Calculated properties

When a 3-atom In cluster on Ru(0001), with a quarter layer of O in hcp hollows (2×2) (lowest flat-lying form) is calculated with r²SCAN+rVV10 (remark: the slab's magnetism may be an artefact), the minimum In-In interatomic distance in the cluster is 3.26 Å, the shortest distance to a surface Ru atom is 2.73 Å, the Bader net charge on the supported cluster (positive = electron-deficient) is 1.18 e, the μ$_{spin}$(cluster), Hirshfeld is 0.0 μ_B and the E$_{adh}$ (vs. isolated cluster at its as-adsorbed geometry, positive if bound) is 6.83 eV.
We ran r²SCAN+rVV10 on 3 In atoms clustered on an α-cristobalite SiO$_{2}$(101) surface having 4.9 single surface hydroxyls (one OH per Si) per nm² (lowest in energy among the heaped or upright isomers) and found that its minimum In-In interatomic distance in the cluster is 2.85 Å, its shortest distance to a surface O atom is 2.58 Å, its Bader net charge on the supported cluster (positive = electron-deficient) is 0.16 e, its μ$_{spin}$(cluster), Hirshfeld is 0.9 μ_B and its E$_{adh}$ (vs. isolated cluster at its as-adsorbed geometry, positive if bound) is 0.66 eV.